DFT results

Task: estimate the DFT (PBE) result for the Mn-Co-Ni compound Mn3Co2Ni (P4/mmm, #123).
Answer: volume per atom 11.9 Å^3/atom

Task: estimate the MACE-MPA-0 (machine-learned potential) result for Hf4TaC5 (hafnium tantalum carbide) (I4/mmm, #139).
Answer: lowest ω_opt(Γ) (< 0 if imaginary) 97.91 cm⁻¹

Q: What does PBE+D4 give for CuSe (copper selenide) (F-43m, #216)?
A: The density of states N(E) averaged over approximately EF ± 0.2 eV is 0.811 states/eV per atom, the mean magnitude of the group velocity on the Fermi surface is 5.255 10⁵ m/s, the polycrystalline shear modulus in the Voigt-Reuss-Hill approximation is 9.33 GPa, the Hill Young's modulus EH is 26.93 GPa, the elastic stiffness constant C11 is 84.15 GPa and the elastic stiffness constant C12 is 75.15 GPa.

Q: What does DFT (PBEsol) give for VSe (vanadium selenide) (Cmcm, #63) ((001)-plane biaxial strain: +3%, cell clamped out of plane)?
A: The net spin moment is 0.00 μB per atom.

Task: estimate the DFT (PBE) result for MoCoSi2 (molybdenum cobalt silicide) (P4/mmm, #123).
Answer: density of states N(E) averaged over approximately EF ± 0.2 eV 0.751 states/eV per atom and mean magnitude of the group velocity on the Fermi surface 3.469 10⁵ m/s

Task: estimate the PET-OMAD-S (machine-learned potential) result for ordered Mg0.5Zn0.5S0.5Se0.5 (R3m, #160).
Answer: ΔHf -1.04 eV/atom

Q: What does PET-OMat-S+D3(BJ) (machine-learned potential) give for ordered W0.5Mo0.5S2 (R3m, #160) ((0001)-plane biaxial strain: +2%)?
A: The energy relative to the unstrained structure is 11.46 meV/atom and the average in-plane stress (tensile positive) is 5.098 GPa.

Q: What does DFT (PBEsol) give for TiNbCAs (R3m, #160)?
A: The lowest ω_opt(Γ) (< 0 if imaginary) is 170.9 cm⁻¹.

Q: What does PBE+D3(BJ) give for W4S5Se3 (Pm) (Pm order with 35% unlike pairs)?
A: The calculated smallest valence-to-conduction band gap at the same k-point is 1.135 eV.

Q: What does LAK give for Sb2B3N5 (R3m, #160) ([0001] axis strained uniaxially by -2%)?
A: The density of states N(E) averaged over approximately EF ± 0.2 eV is 0.233 states/eV per atom.

Q: What does r2SCAN meta-GGA give for BaMnCoAs2 (I-4m2)?
A: The net spin moment is 1.01 μB per atom.

Q: What does PET-OMat-S (machine-learned potential) give for Cs2YAsSe (P-6m2, #187) (remark: doubtful: it relaxed to a cell whose proportions differ from the given one's by over 8%)?
A: The volume per atom is 49.3 Å^3/atom.

Q: What does PET-MAD-S 1.6 (machine-learned potential) give for AlCu (P-1)?
A: The ΔHf is -0.23 eV/atom.
Experimentally, AlCu (η2, C2/m) has a formation enthalpy of -39.9 kJ/mol.

Task: estimate the DFT (PBEsol) result for ordered Zr0.25Ti0.75O2 (C222, #21) (remark: doubtful).
Answer: hole effective mass mh* harmonically averaged over directions 2.417 mₑ

Q: What does PET-MAD-S 1.6 (machine-learned potential) give for Sn4S7Se (R3m)?
A: The volume per atom is 24.0 Å^3/atom.

Task: estimate the DFT-LDA result for GeZrO4 (P2_1/m, #11).
Answer: ΔHf -2.84 eV/atom